Formula	Case	Method	Remark	Result
m-ZrO2(-111), clean before modification, with 5.3 O nm⁻² converted to 2 Cl each	reaction O(surface) + Cl2(g) → 2 Cl(surface) + 1/2 O2(g), in-plane supercell area: 1.33 nm2	r2SCAN+rVV10	not checked against measurements; a rebuilt layer, which a real surface needn't reach	mean differential reaction energy over the range from zero to this coverage -0.60 eV
Cl-terminated Si(111) (one Cl per top Si atom) with 2.6 Cl per nm² replaced by F	reaction Cl(surface) + 1/2 F2(g) → F(surface) + 1/2 Cl2(g), in-plane supercell area: 1.15 nm2	RPBE//r2SCAN+rVV10	r2SCAN+rVV10 missed its lab check on metals	mean differential reaction energy over the range from zero to this coverage -2.12 eV
initially bare Pt(111), after adsorbing 5.0 Cl per nm²	reaction Cl(g) → Cl(surface), 0.80 nm² cell	r2SCAN+rVV10	this method missed its lab check; r2SCAN+rVV10's magnetism here may be an artefact	mean differential reaction energy over the range from zero to this coverage -2.90 eV
rearranged form of α-cristobalite SiO2(101) with NH2, after replacing 4.9 NH2 per nm² by Cl	reaction NH2(surface) + HCl(g) → Cl(surface) + NH3(g), in-plane supercell area: 1.63 nm2	rev-vdW-DF2//r2SCAN+rVV10	not checked against measurements; the surface is metastable, as it has a lower form	mean differential reaction energy over the range from zero to this coverage -0.25 eV; ΔEr averaged over the coverage interval starting at 3.7 nm⁻² and ending at this coverage -0.23 eV
initially clean Mo(100) after adsorption of 7.6 N atoms per nm²	reaction NH3(g) → N(surface) + 3/2 H2(g), in-plane supercell area: 0.79 nm2	RPBE//r2SCAN+rVV10	r2SCAN+rVV10 missed its lab check; r2SCAN+rVV10's magnetism here may be an artefact	mean differential reaction energy over the range from zero to this coverage -0.82 eV
initially clean Rh(111) after adsorption of 4.0 H atoms per nm²	reaction H(g) → H(surface), in-plane supercell area: 0.75 nm2	rev-vdW-DF2//r2SCAN+rVV10	r2SCAN+rVV10 missed its lab check; r2SCAN+rVV10's magnetism here may be an artefact	mean differential reaction energy over the range from zero to this coverage -2.95 eV
initially bare TiN(100), after adsorbing 1.4 Cl per nm²	reaction HCl(g) → Cl(surface) + 1/2 H2(g), 0.71 nm² cell	r2SCAN+rVV10	not checked against measurements	mean differential reaction energy over the range from zero to this coverage -1.89 eV
initially bare Ru(0001), after adsorbing 7.9 H per nm²	reaction H(g) → H(surface), 0.76 nm² cell	RPBE//r2SCAN+rVV10	r2SCAN+rVV10 missed its lab check	mean differential reaction energy over the range from zero to this coverage -2.72 eV
hydroxylated wurtzite ZnO(0001) with 5.6 bridging OH per nm², after replacing 1.8 OH per nm² by Cl	reaction OH(surface) + 1/2 Cl2(g) → Cl(surface) + 1/2 O2(g) + 1/2 H2(g), in-plane supercell area: 1.08 nm2	rev-vdW-DF2//r2SCAN+rVV10	not checked against measurements; a rebuilt layer, which a real surface needn't reach; the polar slab has an unscreened field	mean differential reaction energy over the range from zero to this coverage 0.48 eV
hydroxylated anatase TiO2(001) with a terminal OH coverage of 4.7 per nm², in which 4.7 OH per nm² have been replaced by Br	reaction OH(surface) + 1/2 Br2(g) → Br(surface) + 1/2 O2(g) + 1/2 H2(g), in-plane supercell area: 1.28 nm2	r2SCAN+rVV10	not checked against measurements	mean differential reaction energy over the range from zero to this coverage 1.87 eV
initially clean Cu(110) after adsorption of 5.6 Br atoms per nm²	reaction 1/2 Br2(g) → Br(surface), in-plane supercell area: 0.72 nm2	r2SCAN+rVV10	this method missed its lab check	mean differential reaction energy over the range from zero to this coverage -2.41 eV; ΔEr averaged over the coverage interval starting at 2.8 nm⁻² and ending at this coverage -2.44 eV
a-HfO2 surface after ligand exchange of 3.3 OH/nm² by Br, starting from 6.7 OH/nm²	reaction OH(surface) + 1/2 Br2(g) → Br(surface) + 1/2 O2(g) + 1/2 H2(g), in-plane supercell area: 1.20 nm2	r2SCAN+rVV10	not checked against measurements; a rebuilt layer, which a real surface needn't reach; one patch of a glass that a learned potential made	mean differential reaction energy over the range from zero to this coverage 1.49 eV
initially bare RuAl(110), after adsorbing 4.0 Cl per nm²	reaction Cl(g) → Cl(surface), 1.00 nm² cell	rev-vdW-DF2//r2SCAN+rVV10	r2SCAN+rVV10 missed its lab check; r2SCAN+rVV10's magnetism here may be an artefact	mean differential reaction energy over the range from zero to this coverage -3.69 eV
initially clean Al(111) after adsorption of 3.6 Cl atoms per nm²	reaction Cl(g) → Cl(surface), in-plane supercell area: 0.83 nm2	RPBE//r2SCAN+rVV10	r2SCAN+rVV10 missed its lab check; a rebuilt layer, which a real surface needn't reach	mean differential reaction energy over the range from zero to this coverage -3.09 eV
initially clean Ge(100)-p(2×2) with buckled dimers after adsorption of 6.3 F atoms per nm²	reaction 1/2 F2(g) → F(surface), in-plane supercell area: 1.28 nm2	HSE06//r2SCAN+rVV10	r2SCAN+rVV10 missed its lab check on metals	mean differential reaction energy over the range from zero to this coverage -3.64 eV; ΔEr averaged over the coverage interval starting at 4.7 nm⁻² and ending at this coverage -3.57 eV
initially bare InP(110), after adsorbing 2.7 Cl per nm²	reaction Cl(g) → Cl(surface), 1.47 nm² cell	RPBE//r2SCAN+rVV10	r2SCAN+rVV10 missed its lab check on metals; a rebuilt layer, which a real surface needn't reach	mean differential reaction energy over the range from zero to this coverage -2.74 eV
initially clean Pd(110) after adsorption of 2.3 Cl atoms per nm²	reaction HCl(g) → Cl(surface) + 1/2 H2(g), in-plane supercell area: 0.86 nm2	RPBE//r2SCAN+rVV10	r2SCAN+rVV10 missed its lab check; its electronic state is in doubt; r2SCAN+rVV10's magnetism here may be an artefact	mean differential reaction energy over the range from zero to this coverage -0.60 eV
hydroxylated bixbyite In2O3(111), with 3.4 bridging OH per nm², after replacing 1.1 OH per nm² by F	reaction OH(surface) + 1/2 F2(g) → F(surface) + 1/2 O2(g) + 1/2 H2(g), in-plane supercell area: 1.78 nm2	r2SCAN+rVV10	not checked against measurements	mean differential reaction energy over the range from zero to this coverage -0.73 eV
otherwise bare amorphous Al2O3 slab carrying 5.4 adsorbed HCl per nm²	reaction HCl(g) → HCl(surface, split or whole), in-plane supercell area: 1.11 nm2	r2SCAN+rVV10	not checked against measurements; a rebuilt layer, which a real surface needn't reach; one patch of a glass that a learned potential made	mean differential reaction energy over the range from zero to this coverage -1.50 eV; ΔEr averaged over the coverage interval starting at 2.7 nm⁻² and ending at this coverage -0.96 eV
Si0.5Ge0.5(100), with OH on each dimer's Si and H on its Ge, on alternate sides of the row, after replacing 2.4 OH per nm² by F	reaction OH(surface) + 1/2 F2(g) → F(surface) + 1/2 O2(g) + 1/2 H2(g), in-plane supercell area: 1.23 nm2	HSE06//r2SCAN+rVV10	r2SCAN+rVV10 missed its lab check on metals; one random arrangement of the alloy	mean differential reaction energy over the range from zero to this coverage -0.70 eV
initially bare β-Si3N4(10-10), after adsorbing 0.8 HF per nm²	reaction HF(g) → HF(surface, split or whole), 1.32 nm² cell	RPBE//r2SCAN+rVV10	not checked against measurements; a rebuilt layer, which a real surface needn't reach	mean differential reaction energy over the range from zero to this coverage -4.13 eV
initially clean Ni(111) after adsorption of 1.6 Cl atoms per nm²	reaction 1/2 Cl2(g) → Cl(surface), in-plane supercell area: 0.62 nm2	rev-vdW-DF2//r2SCAN+rVV10	r2SCAN+rVV10 missed its lab check	mean differential reaction energy over the range from zero to this coverage -2.19 eV
initially bare NiAl(110), after adsorbing 1.1 I per nm²	reaction 1/2 I2(g) → I(surface), 0.92 nm² cell	RPBE//r2SCAN+rVV10	r2SCAN+rVV10 missed its lab check	mean differential reaction energy over the range from zero to this coverage -1.08 eV
4H-SiC(0001), with one H on each top Si atom, after adsorbing 24.4 O per nm²	reaction 1/2 O2(g) → O(surface), in-plane supercell area: 0.98 nm2	HSE06//r2SCAN+rVV10	r2SCAN+rVV10 missed its lab check on metals; a rebuilt layer, which a real surface needn't reach; on the hexagonally stacked one of this polytype's two terraces	mean differential reaction energy over the range from zero to this coverage -3.56 eV; ΔEr averaged over the coverage interval starting at 12.2 nm⁻² and ending at this coverage -2.85 eV